{"compound": "tetragonal BeCu2SiTe4", "space_group": "I-42m", "method": "an optimally tuned hybrid (PBE-based)", "tuned short-range Fock exchange fraction α [%]": 31.1, "Wannier spread Ω of the orbital used for tuning [Å²]": 3.19}
{"compound": "Sr3GaP3", "space_group": "Cmce", "method": "an optimally tuned hybrid (PBE-based, with a spin-orbit correction)", "theoretical difference between the minimum direct gap and the fundamental gap with the optimally tuned hybrid functional [eV]": 0.00}